formula & space group & system & functional & result \\
\hline
Nb₄Ta₃ & I4/mmm & -2.4% equibiaxial strain in (001) & r2SCAN & density of states within about 0.2 eV of the Fermi level 1.376 states/eV per atom; energy relative to the unstrained cell 15.19 meV/atom; mean in-plane stress, positive in tension -6.230 GPa \\
MoTi₅ & Cmmm & - & r2SCAN & density of states within about 0.2 eV of the Fermi level 1.276 states/eV per atom \\
Ca3Zn2Ga & P4/mmm & +0.5% biaxial strain in the (100) plane & HSE06 & density of states within about 0.2 eV of the Fermi level 0.495 states/eV per atom; energy relative to the unstrained cell 0.229 meV/atom; mean in-plane stress, positive in tension 0.285 GPa \\
TiTa2Si2C5 & P3m1 & - & HSE06 & density of states within about 0.2 eV of the Fermi level 0.291 states/eV per atom \\